Calculated properties

An In atom (with a share of the trapped electrons; neighbours O at 2.08, 2.16 and 2.22 Å; nearest metal In at 2.86 Å; 2.65 Å from the defect) at interstitial H (charge -1; as a hydroxyl; nearest metals Zn at 2.4 Å, In at 2.6 Å, In at 3.0 Å, Ga at 3.2 Å and Ga at 3.2 Å) in InGaZnO4 in a low-density amorphous state at 5.24 g/cm³ was studied in DFT-r2SCAN (remark: not checked against measurements; a learned potential made the glass; metals trap two of the electrons, and in HSE06 such forms are almost never as stable as charge +1; includes a lasting rearrangement of the glass; without the cell's charged background, about 0.2 eV higher per unit of positive charge; with the core hole its sign may differ), where its initial-state In 1s core-level binding energy shift relative to the In average in the defect-free film equals 0.72 eV and its In 1s binding energy shift without final-state effects, relative to the same atom in the absence of the defect equals 0.70 eV.